* LiGa2BrCl6 (Cc): r2SCAN+rVV10 rigidity modulus 2.7 GPa, Young's modulus E 7 GPa